Computed values

Calculations on ScTe2 in C2/m with DFT-PBEsol yield an average DOS within approximately ±0.4 eV of the Fermi level of 0.369 states/eV per atom.
With vdW-DF3-opt2, we obtain for BaLaZn$_4$ in No. 191 an average DOS within approximately ±0.4 eV of the Fermi level of 0.800 states/eV per atom.
With DFT-PBEsol, we obtain for a substitutional Nb impurity at the Ta site in Cu3Au-type TaIr$_3$ (1-in-8 replacement) an average DOS within approximately ±0.4 eV of the Fermi level of 0.415 states/eV per atom.
With TASK, we obtain for Sc7RuN8 in Fmmm (close pair) an average DOS within approximately ±0.4 eV of the Fermi level of 0.160 states/eV per atom, a spin polarization near the Fermi level of -55.47 %, a total spin magnetic moment of the cell of 1.993 μ_B and a highest spin magnetic moment among all atomic sites of 0.784 μ_B.
Calculations on a substitutional Bi impurity at the Si site (site 3 of 3) in beta′-Mg$_9$Si$_5$ (1-in-10 replacement) with rMS-RPBEl yield an average DOS within approximately ±0.4 eV of the Fermi level of 0.221 states/eV per atom.
Calculations on a substitutional Si impurity at the Al site (next to 6 Al and 4 Ni) in CaNi$_5$Al$_7$ in No. 5 (1-in-14 replacement) with DFT-HSE06 yield an average DOS within approximately ±0.4 eV of the Fermi level of 0.319 states/eV per atom.
Calculations on a substitutional As impurity at the Al site in MnCo$_2$Al in No. 225 (1-in-8 replacement) with DFT-PBEsol yield an average DOS within approximately ±0.4 eV of the Fermi level of 0.550 states/eV per atom, a spin polarization near the Fermi level of 73.29 %, a total spin magnetic moment of the cell of 34.02 μ_B and a highest spin magnetic moment among all atomic sites of 2.719 μ_B.
Calculations on a substitutional Cu impurity at the Ti site in TiPd$_2$ in No. 139 (1-in-9 replacement) with DFT-r2SCAN yield an average DOS within approximately ±0.4 eV of the Fermi level of 0.584 states/eV per atom.
Calculations on a neutral Pt vacancy in Mg3Y3Pt2Al in P31m (54-atom cell) with HSEsol yield an average DOS within approximately ±0.4 eV of the Fermi level of 0.585 states/eV per atom.
Calculations on neutral antisite Ge on the Se sublattice (site 1 of 3) in La$_8$GeSe$_7$ in No. 139 (32-site supercell) with SG4 yield an average DOS within approximately ±0.4 eV of the Fermi level of 0.509 states/eV per atom.
Calculations on a substitutional Bi impurity at the W site (site 2 of 3) in TaW$_3$Se$_6$Te$_2$ in No. 25 (1-in-6 replacement) with OFR2 yield an average DOS within approximately ±0.4 eV of the Fermi level of 0.406 states/eV per atom.
Calculations on a substitutional Ta impurity at the Hf site (site 2 of 4) in ordered Hf$_{4.5}$Ti$_{0.5}$In in No. 123 (1-in-18 replacement) with r2SCAN+D3(BJ) yield an average DOS within approximately ±0.4 eV of the Fermi level of 0.983 states/eV per atom.
With DFT-HSE06, we obtain for YAuGa$_6$ in No. 123 an average DOS within approximately ±0.4 eV of the Fermi level of 0.212 states/eV per atom.
With rev-vdW-DF2, we obtain for a neutral C interstitial in Ti2Nb3CN4 in P-6m2 (40-atom cell) an average DOS within approximately ±0.4 eV of the Fermi level of 0.416 states/eV per atom.
With DFT (LDA), we obtain for Pd$_2$AgSn in No. 123 an average DOS within approximately ±0.4 eV of the Fermi level of 0.460 states/eV per atom.
Calculations on neutral antisite vanadium on the Al sublattice in V$_2$Al in No. 139 (27-site supercell) with vdW-DF-cx yield an average DOS within approximately ±0.4 eV of the Fermi level of 1.048 states/eV per atom.
With r2SCAN+rVV10, we obtain for a substitutional Al impurity at the Co site in Sc$_3$Co$_2$Pd in No. 123 (1-in-8 replacement) an average DOS within approximately ±0.4 eV of the Fermi level of 0.429 states/eV per atom, a spin polarization near the Fermi level of 29.93 % and a highest spin magnetic moment among all atomic sites of 1.358 μ_B.
Calculations on a neutral missing Nb atom (site 3 of 3) in Nb$_7$Rh in No. 166 (32-site supercell) with DFT-r2SCAN yield an average DOS within approximately ±0.4 eV of the Fermi level of 0.902 states/eV per atom.
Calculations on a neutral missing Ni atom (12-fold site) in ZrNi$_5$As in No. 123 (28-site supercell) with DFT-PBEsol yield an average DOS within approximately ±0.4 eV of the Fermi level of 0.468 states/eV per atom.
With DFT-PBEsol, we obtain for LuSc5Hf2N8 in Immm an average DOS within approximately ±0.4 eV of the Fermi level of 0.157 states/eV per atom and a ΔE$_{mix}$ vs. Cmmm Sc$_3$HfN$_4$ and Cmmm Lu$_3$HfN$_4$ of 3.273 meV atom⁻¹.
Calculations on a substitutional Nb impurity at the Ta site in TaTcIrAl in No. 216 (12.5% Nb-doped) with r2SCAN+SOC yield an average DOS within approximately ±0.4 eV of the Fermi level of 0.051 states/eV per atom.
With r2SCAN+SOC, we obtain for a neutral missing Ba atom in Ba$_2$PdCu$_3$Sb$_4$ in No. 115 (30-site supercell) an average DOS within approximately ±0.4 eV of the Fermi level of 0.429 states/eV per atom.
Calculations on a neutral missing S atom (next to 4 Co) in Co$_4$NiVS$_8$ in No. 160 (28-site supercell) with DFT-PBEsol yield an average DOS within approximately ±0.4 eV of the Fermi level of 0.516 states/eV per atom, a spin polarization near the Fermi level of -23.96 %, a total spin magnetic moment of the cell of 3.889 μ_B and a highest spin magnetic moment among all atomic sites of 1.544 μ_B.
With DFT-PBEsol, we obtain for MgZnScAs$_2$ in No. 156 an average DOS within approximately ±0.4 eV of the Fermi level of 0.444 states/eV per atom.